{"formula": "Au_6 on TiN(111):F, with F in all sites of the next N layer", "case": "most stable configuration found, no reaction with the surface", "xc": "r2SCAN+rVV10", "remark": "this method missed its lab check; a larger cell may hold a lower, longer shape; rests on an intact structure that is metastable against reacting with the surface; an idealized termination", "energy to split into supported clusters of 4 and 2 atoms [eV]": 3.36, "energy to split into supported clusters of 3 and 3 atoms [eV]": 4.11}
{"formula": "Mn_6/β-Si₃N₄(101̄0) with surface NH₂ and NH densities of 4.5 and 4.5 nm⁻², respectively", "case": "most stable configuration found, no reaction with the surface", "xc": "rev-vdW-DF2", "remark": "the same calculation in r2SCAN+rVV10 missed its lab check; includes a change of depth between the clusters; its magnetic state differs between methods", "energy to split into supported clusters of 4 and 2 atoms [eV]": 3.59}